Computed values

Crystal, Symmetry, System, Method, Result, lab value
BaTiO3, Amm2, -, AM05+U, mean electronic relative permittivity 5.463; long-wavelength refractive index (mean over directions) 2.337, "refractive index = 2.395 (orthorhombic, at 589 nm, least principal value); BaTiO3 (P4mm): electronic permittivity = 5.76 (approximate, square of visible refractive index 2.4)"
cesium rubidium magnesium bromide CsRb2MgBr5, #71, "biaxially strained by +1.5% in the (100) plane, cell otherwise fixed", DFT (LDA), theoretical band gap 3.56 eV, -
In5N4P, #160, at a pressure of 20 GPa, DFT-HSE06, theoretical band gap 0.00 eV, -
strontium titanium aluminum oxide Sr2TiAlO6, #225, in the Sr2ZrAlO6 lattice, DFT (LDA), density of states within about 0.2 eV of the Fermi level 0.451 states/eV per atom, -